Within PBEsol, an iodine-on-sulfur substitution (site 3 of 5) in Cd8S5Se3 (P3m1) (1 out of 15) is found to have a calculated widest gap near the Fermi level of 0.536 eV and a calculated gap between filled and empty levels of 0.000 eV.
A neutral lithium interstitial in Sc7InN8 (C2/m) (simulation box of 32 atoms) was studied in vdW-DF-cx, where its calculated widest gap near the Fermi level equals 0.510 eV and its calculated gap between filled and empty levels equals 0.000 eV.